Crystal & Space group & Case & Method & Remark & Result \\
\hline
orthorhombic Cu$_{2}$ZnSnSe$_{2}$S$_{2}$ & Fmm2 & $\mathrm{Co_{i}}$ & the study of a defect (r2SCAN, against HSE06's band edges) & - & defect's formation energy in mid-gap, under the growth that favours it 1.85 eV; interstitial's formation energy in mid-gap, from its element 1.60 eV \\
hexagonal CaPd$_{5}$(10-13) surface & P6/mmm & - & r²SCAN & - & work function 4.4 eV \\
orthorhombic SnPOF$_{7}$ & Pbca & $\mathrm{Sb_{Sn}}$ & r2SCAN+rVV10, against HSE06's band edges & - & defect's donor level, below the conduction-band bottom 2.82 eV; defect's acceptor level, above the valence-band top 4.21 eV; defect's deepest level, from the nearer band edge 2.82 eV; peak of the defect's emission 2.01 eV; defect's classical barrier to capture 0.47 eV \\
rhombohedral Y$_{7}$MnIn$_{8}$Te$_{16}$ & R-3m & - & HSEsol & - & energy of formation -1.0 eV per atom \\
Pb2La2O7 & Fd-3m & - & HSE & - & calculated band gap 2.1 eV \\
tetragonal GaOF & P4$_{1}$2$_{1}$2 & - & the study of doping limits (r2SCAN, against HSE06's band edges) & - & n-type doping limit below the conduction-band bottom 0.33 eV; p-type doping limit above the valence-band top 1.93 eV \\
tetragonal HgCdTe$_{2}$ & I-42d & - & G0W0 with spin-orbit coupling & - & calculated band gap 0.5 eV \\
rhombohedral LaAl$_{3}$Ge$_{3}$ & R-3 & - & r2SCAN+rVV10 & - & volume 23 Å³ per atom \\
tetragonal Sr$_{2}$CuVO$_{3}$S & P4/nmm & - & r²SCAN & - & energy of formation -2.4 eV per atom \\
orthorhombic YAsTe & Pnma & - & r2SCAN+rVV10 & - & volume 25 Å³ per atom \\
tetragonal HfAl$_{2}$Ge & I4/mmm & - & r²SCAN & - & volume 17 Å³ per atom \\
cubic ScNi & Pm-3m & - & r2SCAN+rVV10 & - & shear modulus 51 GPa; Young's modulus 134 GPa \\
cubic Sc$_{2}$OsPt(311) surface & Fm-3m & - & r²SCAN & - & surface energy 2.3 J/m² \\
rhombohedral Y$_{2}$ReAl$_{3}$(02-21) surface & R-3m & - & r2SCAN+rVV10 & - & surface energy 1.7 J/m² \\
rock-salt ThN & Fm-3m & neutral N vacancy, N-rich & GGA-PBEsol & - & defect formation energy 4.0 eV \\
orthorhombic YInSe$_{3}$ & Cmc2$_{1}$ & - & r2SCAN+rVV10 & - & shear modulus 14 GPa; Young's modulus 36 GPa \\
Mg(CH5N3)6(BH4)2 & R-3 & (01-12) surface & r2SCAN+rVV10 & - & surface energy 0.2 J/m² \\
half-Heusler yttrium platinum bismuthide & - & - & r2SCAN+rVV10 & - & density 11.01 g/cm³; energy above competing phases -160 meV/atom; cohesive energy 5.49 eV/atom; states at Fermi level 0.01 per eV per atom \\
Ba2PtGa & R3m & - & r2SCAN+rVV10 & the magnetic order is undecided & net moment 0.2 μB per atom \\
monoclinic lithium zinc germanate & Pc & - & r2SCAN+rVV10 & - & energy of formation -2.1 eV per atom \\
CdSnGeAsP & P1 & - & r2SCAN+rVV10 & - & volume 24 Å³ per atom \\
tetragonal Sr$_{16}$Ge$_{16}$O$_{47}$S & I4/mmm & - & r2SCANh & - & energy of formation -2.4 eV per atom \\
monoclinic RuAsTe & P2$_{1}$/c & - & r²SCAN & - & energy of formation -0.5 eV per atom \\
rhombohedral La$_{2}$N & R-3m & - & r2SCAN+D4 & - & density 6.15 g/cm³; energy above competing phases 32 meV/atom; states at Fermi level 0.31 per eV per atom \\
ScInTe2 & R-3m & - & r2SCAN+rVV10 & - & density 5.72 g/cm³; energy above competing phases 21 meV/atom; cohesive energy 3.96 eV/atom; states at Fermi level 0.13 per eV per atom \\
tetragonal Y$_{5}$Ag$_{2}$Bi & I4/mcm & - & r2SCAN+rVV10 & - & bulk modulus 62 GPa \\
orthorhombic K$_{2}$AgNbS$_{4}$ & Fddd & - & r2SCAN+rVV10 & - & density 3.14 g/cm³; energy above competing phases -5 meV/atom; cohesive energy 4.17 eV/atom \\
PtBiSb & P213 & (201) surface & r2SCAN+rVV10 & - & surface energy 1.1 J/m² \\
orthorhombic GdCoAl$_{5}$ & Cmcm & - & r2SCAN+rVV10 & - & energy of formation -0.2 eV per atom \\
Gd5Y3O12 & I212121 & - & r2SCAN+rVV10 & - & density 6.75 g/cm³; energy above competing phases 0 meV/atom; cohesive energy 7.26 eV/atom \\
GdScO3 & Pnma & - & HSE & - & bulk modulus in HSE06 176 GPa; shear modulus in HSE06 90 GPa; Young's modulus in HSE06 230 GPa \\
rhombohedral Pb$_{2}$SbI & R-3m & - & r2SCAN+rVV10 & - & net moment 0.0 μB per atom \\